Calculated properties

formula & symmetry & case & theory & Curie temperature by linear response [K] \\
\hline
Fe3Ni & Fm-3m & transition: Curie & r2SCAN linear response, Monte Carlo & 1723 \\